formula; symmetry; system; theory; median mean free path Λ of thermal energy carriers [nm]; median speed of heat-carrying phonons [km s⁻¹]; median relaxation time τ of the heat carriers [ps]
LiMnVF6; P42nm; calculated at 300 K; r2SCAN+U; 9.5; 2.6; 3.1
MgPtTeO6; P42nm; calculated at 300 K; DFT-r2SCAN; 120; 3.6; 27
Ba3Se2S; Immm; at 300 K; r2SCAN+rVV10; 37; 1.8; 19
AgCuIn2S4; I-4; at 300 K; DFT-r2SCAN; 81; 1.9; 40
HfTaVO6; P42nm; at 600 K; r2SCAN+U; 17; 3.0; 4.5
KAu(IO3)4; P1; at 300 K; DFT-r2SCAN; 11; 1.6; 6.2
lautite (CuAsS); -; calculated at 300 K; DFT-r2SCAN; 150; 2.4; 51
AlPSeS3; P1; calculated at 300 K; DFT-r2SCAN; 47; 2.4; 18
chalcostibite CuSbS2; Pnma; at 300 K; r2SCAN+rVV10; 72; 2.1; 33
Cu2MoSe4; P-42m; calculated at 600 K; r2SCAN+rVV10; 22; 1.8; 9.5
Co5MnSe8; F-43m; calculated at 600 K; DFT-r2SCAN; 43; 2.5; 17
La2MnN3; Immm; calculated at 300 K; DFT-r2SCAN; 23; 3.1; 8.3